## Ta₆O₁₉Te₂ [No. 176], Cl_{O}, 12i site at (0.06, 0.63, 0.56), under the growth conditions most favorable for the defect
r2SCAN+rVV10 with HSE06 band edges results
formation energy at the VBM for charge state +1: -1.35 eV
formation energy at the VBM for charge state 0: 1.99 eV
formation energy at the VBM for charge state -1: 4.79 eV

## Bi0.429Sb3.571GeTe7 [P-3m1], random alloy
r2SCAN+rVV10 results
enthalpy of formation: -0.13 eV per atom

## Ba3GaS4Br [Pnma], (010) surface, ending in Ba over S, from the bulk band edges
r2SCAN+rVV10 results
valence band maximum below the vacuum level: 4.06 eV

## Y₄C₇ [No. 14], P_{C}, Wyckoff position 4e at (0.21, 0.12, 0.95)
r2SCAN with HSE06 band edges results
(+/0) charge transition level above the VBM: 1.17 eV
(+/0) charge transition level below the CBM: 0.01 eV

## Nb5Mn4P4 [I4/m], (110) surface, ending in half a plane of P over Nb and, on the other side, ending in half a plane of P over NbMnP
r2SCAN meta-GGA results
average surface energy: 2.21 J/m^2
mean direction-averaged surface stress (tensile positive): 1.9 N/m

## AgLaCaTe₃ [No. 11], V_{Te}, Wyckoff position 2e at (0.75, 0.25, 1.0)
HSE06 hybrid DFT results
remark: further charges may be stable
(2+/+) charge transition level above the VBM: 0.60 eV
(2+/+) charge transition level below the CBM: 0.65 eV
(+/0) charge transition level above the VBM: 0.68 eV
(+/0) charge transition level below the CBM: 0.57 eV

## SnRhTb [No. 189], pair of Rh_Sn and Sn_Rh antisite defects, charge: 0
r2SCAN meta-GGA results
swap energy ΔE_swap for two nearby atoms: 1.84 eV

## gallium(III) nitride (GaN), Hᵢ-Hᵢ associate
HSE06 hybrid DFT results
binding energy Eb for (Hᵢ-Hᵢ)²⁺ from Hᵢ⁺ + Hᵢ⁺ (positive means attraction): -0.28 eV
binding energy Eb for (Hᵢ-Hᵢ)⁰ from Hᵢ⁻ + Hᵢ⁺ (positive means attraction): 1.77 eV

## 3R-calcium digermanide (10-11) surface, Ge termination above Ca
r2SCAN meta-GGA results
specific surface energy: 0.89 J/m^2

## C₁₀H₁₀N₂S₆Zn [No. 15], O_{N}
r2SCAN+rVV10 with HSE06 band edges results
(+/0) charge transition level above the VBM: 1.15 eV
(+/0) charge transition level below the CBM: 2.15 eV
(0/-) charge transition level above the VBM: 2.42 eV
(0/-) charge transition level below the CBM: 0.88 eV

## PtCaSi (0 0 1) surface [No. 62], Ca termination above Pt
r2SCAN meta-GGA results
mean in-plane tensile surface stress: 2.0 N/m

## Al₃Ga₄InBa₂ (0 0 1) surface [No. 115], a half layer of Ba termination above Ga
r2SCAN meta-GGA results
WF: 2.45 eV

## Sr₆YAlB₆O₁₈ [No. 148], Zr_{Y}
HSE06 hybrid DFT results
(2-/3-) charge transition level above the VBM: 6.31 eV
(2-/3-) charge transition level below the CBM: 0.51 eV

## LaHCl₂ [No. 194]
HSE06 hybrid DFT results
calculated band gap energy Eg of the free-standing monolayer: 5.86 eV

## NiGe [P63/mmc], (10-10) surface, ending in Ge over 2 Ni
r2SCAN meta-GGA results
mean in-plane tensile surface stress: -1.0 N/m

## Al₂La₄O₉ [No. 14], Mg_{La}, Wyckoff position 4e at (0.47, 0.58, 0.19)
r2SCAN with HSE06 band edges results
(0/-) charge transition level above the VBM: 1.36 eV
(0/-) charge transition level below the CBM: 4.35 eV

## Fe₃S (1 1 0) surface [No. 82], 2 Fe termination above S
r2SCAN meta-GGA results
mean in-plane tensile surface stress: 2.3 N/m

## CdTe [F-43m], As migration by the vacancy mechanism, zinc-blende, on Te's site, paired with a vacancy of Te, charge +1
HSE06 hybrid DFT results
three-dimensional migration energy: 1.66 eV
maximum saddle-point energy of jumps in which the solute moves: 1.66 eV

## ScBi₃O₆ (10-10) surface [No. 148], Bi termination above Bi, O (out of 3 O), O, 2 O (out of 3 O) and BiO, from the bulk band edges
HSE06 hybrid DFT results
valence band maximum below the vacuum level: 5.32 eV

## Th3P4-type zirconium(IV) nitride, Cr_{Zr}
HSE06 hybrid DFT results
(0/-) charge transition level above the VBM: 0.21 eV
(0/-) charge transition level below the CBM: 1.36 eV
(-/2-) charge transition level above the VBM: 1.53 eV
(-/2-) charge transition level below the CBM: 0.03 eV

## Heusler SnZrPd₂ (1 1 1) surface, a half layer of Sn termination above Pd
r2SCAN meta-GGA results
mean in-plane tensile surface stress: 1.6 N/m

## Al₇YN₈ [No. 8], Si_{Al}, 4b site (0.25, 0.26, 0.51), under growth conditions most favorable to the defect
r2SCAN with HSE06 band edges results
remark: further charges may be stable
energy of defect formation with the Fermi level at the gap centre: -0.44 eV

## dolomite-type CaCoC₂O₆ (0001) surface, a half layer of Co termination above CO₃
r2SCAN+U results
energy of filled surface states above the top of the valence band: 0.23 eV
E_CBM − ESS (lowest unoccupied surface state): 0.35 eV
mean in-plane tensile surface stress: 0.0 N/m

## AlGaAg₂O₄ [No. 164], V_{O}⁰, 2d position, fractional coordinates 1/3, 2/3, 0.08, oxygen-rich environment
r2SCAN meta-GGA results
energy of formation: 4.17 eV